Calculated properties

formula & space group & system & method & remark & result \\
\hline
Ga2Al2BAs5 & R3m & +1.5% biaxial strain in the (10-10) plane, other dimensions held & PET-OMat-S+D3(BJ) (machine-learned potential) & - & E$_{strain}$ 5.441 meV atom⁻¹; avg. in-plane stress (+ = tension) 2.658 GPa \\
monoclinic tricalcium tungstate & P2$_{1}$/c, #14 & [100], [010] shear strain component = +1.5% & DFT (PBEsol) & - & E$_{strain}$ 0.620 meV atom⁻¹; shear stress component 1.044 GPa \\
D1a WNi$_{4}$ & - & +2.4% strain applied along the [110] axis & PET-OMAD-S (machine-learned potential) & - & E$_{strain}$ 4.304 meV atom⁻¹; axial stress under uniaxial loading (tensile positive) 5.061 GPa \\
RbNaS & P4/nmm & +0.5% uniaxial strain along [001] & PET-MAD-S 1.6 (machine-learned potential) & - & E$_{strain}$ 0.051 meV atom⁻¹; axial stress under uniaxial loading (tensile positive) 0.117 GPa \\
monoclinic Rb$_{2}$Zn$_{2}$OSe$_{2}$ & C2/m, #12 & uniaxially strained by +2% along [100], zero transverse strain & DFT-LDA & - & E$_{strain}$ 2.679 meV atom⁻¹; axial stress under uniaxial loading (tensile positive) 1.872 GPa \\
monoclinic Cs$_{2}$K$_{3}$NaH$_{4}$F$_{2}$ & C2, #5 & +1% (001) biaxial strain & DFT (PBEsol) & - & E$_{strain}$ 0.407 meV atom⁻¹; avg. in-plane stress (+ = tension) 0.282 GPa \\
monoclinic Ag$_{2}$PbBr$_{4}$ & C2/m, #12 & +0.75% (010) biaxial strain & GFN1-xTB (tight binding) & doubtful: it relaxed to a cell whose proportions differ from the given one's by over 8% & E$_{strain}$ 0.368 meV atom⁻¹; avg. in-plane stress (+ = tension) 0.261 GPa \\
hexagonal-diamond germanium & - & -1.2% (11$\bar{2}$0) biaxial strain & rSCAN & - & E$_{strain}$ 3.642 meV atom⁻¹; avg. in-plane stress (+ = tension) -2.139 GPa \\
AlB2-type scandium diboride & P6/mmm, #191 & +0.8% (0001) biaxial strain & PET-OMat-S (machine-learned potential) & - & E$_{strain}$ 2.161 meV atom⁻¹; avg. in-plane stress (+ = tension) 4.188 GPa \\
CaAgZnSi2 & I-4m2 & +3% biaxial strain in the (001) plane & r2SCAN meta-GGA & doubtful & E$_{strain}$ 14.72 meV atom⁻¹ \\
chalcopyrite silver aluminum diselenide & - & uniaxially strained by +2% along [100], zero transverse strain & PET-OMAD-S (machine-learned potential) & - & E$_{strain}$ 2.176 meV atom⁻¹; axial stress under uniaxial loading (tensile positive) 1.445 GPa \\
triclinic Mg$_{6}$SO$_{3}$Se$_{2}$ & P1, #1 & +2% (100) biaxial strain & DFT (PBEsol) & - & E$_{strain}$ 5.535 meV atom⁻¹; avg. in-plane stress (+ = tension) 2.548 GPa \\